Computed values

LaEu2TaO6 [C2/m, No. 12] was studied in r2SCAN shifted to the HSE06 gap, where its refractive index n (λ → ∞) equals 2.18, its ion-clamped dielectric constant equals 4.76, its refractive index at 589 nm equals 2.46, its birefringence in the long-wavelength limit equals 0.016, its birefringence at a wavelength of 589 nm equals 0.079 and its absorption threshold for vertical transitions at α = 1 μm⁻¹ equals 2.07 eV.